Computed values

Zn₆P₃IBr₂ in P31m, No. 157 by GGA-PBEsol -> bulk elastic modulus 31 GPa
TiGeSi₂N₄O₂ in P1, No. 1 by GGA-PBE -> bulk elastic modulus 102 GPa
zinc silicon nitride in P2₁/c, No. 14 by GGA-PBE -> bulk elastic modulus 171 GPa
In2Al3As5 in Imm2 by MACE-MPA-0 (machine-learned potential) -> bulk elastic modulus 66 GPa
ordered HgSe₀.₅S₀.₅ in P4̄m2, No. 115 by Stillinger-Weber (force field) -> bulk elastic modulus 59 GPa
ordered Ge₂Sn₀.₅Si₀.₅N₄ in Pm, No. 6 by PET-OMAD-S (machine-learned potential) -> bulk elastic modulus 143 GPa
zinc-blende HgSe in F-43m by r2SCAN+D3(BJ) -> bulk elastic modulus 52 GPa [experiment: bulk modulus 48.3 GPa]
ordered Al₀.₇₅In₀.₂₅P₀.₂₅As₀.₇₅ in Pmm2, No. 25 by GGA-PBE -> bulk elastic modulus 66 GPa
ordered BaI₀.₂₅Cl₁.₇₅ in Pm, No. 6 by r2SCAN meta-GGA -> bulk elastic modulus 33 GPa
VNb₃ in Fm3̄m, No. 225 by GGA-PBE -> bulk elastic modulus 170 GPa
Zr₃Hf₃CN₅ in P31m, No. 157 by PET-MAD-S 1.6 (machine-learned potential) -> bulk elastic modulus 240 GPa
ScBiTe₃ in Cm, No. 8 by PBE+D3(BJ) -> bulk elastic modulus 37 GPa
ordered Sn₀.₅Ge₀.₅AlO₃ in R3, No. 146 by SevenNet-0 (machine-learned potential) -> bulk elastic modulus 158 GPa
ordered In₀.₂₅Ga₀.₇₅Sb₀.₂₅P₀.₇₅ in R3m, No. 160 by PET-OMat-S (machine-learned potential) -> bulk elastic modulus 59 GPa
CuSrBaO₃ in C2/m, No. 12 by MACE-MPA-0 (machine-learned potential) -> bulk elastic modulus 88 GPa
ordered In₀.₈Ga₀.₂Sb₀.₂As₀.₈ in Imm2, No. 44 by PET-OMat-S (machine-learned potential) -> bulk elastic modulus 47 GPa
ZnCdMgO₃ in Cmc2₁, No. 36 by GGA-PBE -> bulk elastic modulus 108 GPa
ordered KCl₀.₆Br₀.₄ in Immm, No. 71 by GGA-PBEsol -> bulk elastic modulus 18 GPa
CdHg2ZnS4 in Cm by Stillinger-Weber (force field) -> bulk elastic modulus 67 GPa
TaVC₂ in P4/mmm, No. 123 by SevenNet-0 (machine-learned potential) -> bulk elastic modulus 328 GPa
aluminum antimonide by r2SCAN meta-GGA -> bulk elastic modulus 56 GPa [experiment: bulk modulus 58 GPa (zincblende)]
Sc2GeSiO7 in Cm by GGA-PBEsol -> bulk elastic modulus 149 GPa
Y₄Mg₂GeSb₃ in Amm2, No. 38 by PET-MAD-S 1.6 (machine-learned potential) -> bulk elastic modulus 54 GPa
CdInSrSb₂ in P3m1, No. 156 by MACE-MPA-0 (machine-learned potential) -> bulk elastic modulus 32 GPa
Ag₃LiBr₄ in C2/m, No. 12 by PET-MAD-S 1.6 (machine-learned potential) -> bulk elastic modulus 40 GPa
ordered PtGe₀.₅Si₀.₅ in Pmn2₁, No. 31 by MACE-MPA-0 (machine-learned potential) -> bulk elastic modulus 171 GPa
AlGa₃In₂P₆ in Cm, No. 8 by MACE-MPA-0 (machine-learned potential) -> bulk elastic modulus 76 GPa
ordered BaTe₀.₂₅Se₀.₇₅ in Pm3̄m, No. 221 by PBE+D4 -> bulk elastic modulus 36 GPa
BiTaK₄Sb₂O₁₂ in I4/mmm, No. 139 by SevenNet-l3i5 (machine-learned potential) -> bulk elastic modulus 119 GPa
ordered Hf₀.₇₅Zr₀.₂₅N in Pm3̄m, No. 221 by SevenNet-l3i5 (machine-learned potential) -> bulk elastic modulus 258 GPa
Bi₄Pt₄ScY₃ in P4̄3m, No. 215 by GGA-PBEsol -> bulk elastic modulus 102 GPa
NiCo₂Fe₃ in P3̄m1, No. 164 by GGA-PBE -> bulk elastic modulus 184 GPa